DFT-LDA run on Si-substituted Pca2₁ ZrO2, 6.25% of cation sites, clamped to the polar phase's (001) plane at +1% biaxial strain, in its own lowest orientation, one quasi-random Zr30Si2O64 cell (remark: not checked against measurements; the best-oriented polar phase is strongly distorted) finished: energy difference with respect to the film in the monoclinic phase = 32.1 meV per formula unit